First-principles data

We ran GGA-PBE on neutral v_S (4-fold site) in tetragonal Li₆SiWS₈ (P-42m) (32-atom cell) (remark: doubtful: the average over energy may be far from the value at the Fermi level itself, and can even change the other way) and found that its density of electronic states g(E) within roughly 0.4 eV on either side of the Fermi level is 0.288 states/eV per atom.

When monoclinic ordered Sn₀.₅Ge₀.₅Bi₂Se₄ (Cm) is calculated with r2SCAN+D3(BJ), the mean interlayer spacing ⟨d⟩ is 13.44 Å.

When rhombohedral Pb₄GeSeTe₄ (R3m) is calculated with GGA-PBE (remark: doubtful: it includes the strain energy of another functional's geometry), the E_form is -0.34 eV atom⁻¹.

When cubic SnPb₃SeS₃ (Pm-3m) is calculated with PET-MAD-S 1.6 (machine-learned potential), the E_form is -0.61 eV atom⁻¹.

When the (100) facet of t-zirconium dioxide (10.8 Å film) is calculated with LAK, the ionization potential is 6.17 eV.

We ran PET-OMat-S (machine-learned potential) on monoclinic Al₄In₂As₅P (Cm) and found that its E_form is -0.41 eV atom⁻¹.

When tetragonal magnesium mercury telluride MgHg₂Te₃ (I-4m2) is calculated with MACE-MPA-0 (machine-learned potential), the E_form is -0.41 eV atom⁻¹.

When the (110) facet of zincblende Sn₀.₅Ge₀.₅ (10.8 Å film, hydrogen-capped) is calculated with GGA-PBE, the electron affinity (EA) is 3.91 eV.

We ran GGA-PBEsol on the (11-20) surface of CdHgZnSe3 (P3m1) (6.3 Å film) and found that its average distance from each atom to its closest neighbor is 2.504 Å, its height difference between the highest and lowest nuclei in the film is 4.772 Å and its minimum atomic pair distance r_min is 2.381 Å.

We ran GGA-PBEsol on HfC (P63/mmc) and found that its density of electronic states g(E) within roughly 0.4 eV on either side of the Fermi level is 0.100 states/eV per atom.

We ran r2SCAN+D3(BJ) on neutral S_Sn in monoclinic HfSnTe₃S (Pm) (24-atom cell) (remark: doubtful: the average over energy may be far from the value at the Fermi level itself, and can even change the other way) and found that its density of electronic states g(E) within roughly 0.4 eV on either side of the Fermi level is 0.233 states/eV per atom.

We ran HSE06@PBE on the (010) facet of monoclinic GeSi₂N₄ (P2₁/m) (7.4 Å film) and found that its calculated band-gap energy is 2.34 eV.